diamond cubic Si in Fd-3m, Au on Si's site next to interstitial Cr, charge -1, spin 2, about Cs symmetry, nucleus: Cr with 9 Si at 2.48 to 2.80 Å and 1 Au at 2.59 Å, part of the defect and with the most spin; DD-PBE0 on HSE06 geometries (remark: transition-metal guests' couplings missed their lab check; sensitive to the k-mesh; rough, as it's sensitive to the k-mesh; the orbital term is left out, and may be large); ⁵³Cr isotropic hyperfine parameter a 7.15 MHz; anisotropic hyperfine constant b of ⁵³Cr (A∥ = a + 2b) -1.22 MHz